Computed values

HSE06+D3 run on Sb2SSe2 in R3m, 2D sheet, 1L finished: ⟨dNN⟩ = 2.764 Å, vertical distance between the top and bottom atoms = 6.721 Å, unit cell dimension a = 3.954 Å
PBEsol run on Ba2Pd6GaAl (11-20) surface in R-3, film thickness 13.3 Å finished: ⟨dNN⟩ = 2.582 Å, film thickness (nucleus to nucleus) = 12.82 Å, minimum interatomic distance = 2.422 Å